DFT results

With DFT (PBE), we obtain for Ta3Ru2Ir5Cu10 (space group P4/mmm) a ρ of 14.23 g/cm^3, an energy relative to the most stable decomposition products of 33 meV/atom, a cohesion energy of 5.73 eV per atom and a D(EF) of 0.44 per eV per atom.
With DFT (r2SCAN), we obtain for UOs2Be2 (space group I4/mmm) a ρ of 14.52 g/cm^3, a cohesion energy of 6.01 eV per atom and a D(EF) of 0.80 per eV per atom.
Calculations on NiMnO3 (space group Im-3) with DFT (r2SCAN) yield a ρ of 5.81 g/cm^3, an energy relative to the most stable decomposition products of 299 meV/atom, a cohesion energy of 4.73 eV per atom and a D(EF) of 0.13 per eV per atom.
With DFT (PBE), we obtain for CaCu5-type YCu5 (space group P6/mmm) a ρ of 7.49 g/cm^3, an energy relative to the most stable decomposition products of -27 meV/atom, a cohesion energy of 3.84 eV per atom and a D(EF) of 0.51 per eV per atom.
With r2SCAN+U, we obtain for Cr2Ag3F12 (space group P-31m) a ρ of 3.02 g/cm^3 and an energy relative to the most stable decomposition products of 44 meV/atom.
With r2SCAN+U, we obtain for Fe3Ba4O10 (space group C2/m) a ρ of 5.90 g/cm^3.
With DFT (r2SCAN), we obtain for Al3GaO6 (space group R-3) a ρ of 4.66 g/cm^3, an energy relative to the most stable decomposition products of 13 meV/atom and a cohesion energy of 6.06 eV per atom.
With DFT (r2SCAN), we obtain for Bi9Pb2Ga9 (space group R3m) a ρ of 7.35 g/cm^3, an energy relative to the most stable decomposition products of 33 meV/atom, a cohesion energy of 2.58 eV per atom and a D(EF) of 0.10 per eV per atom.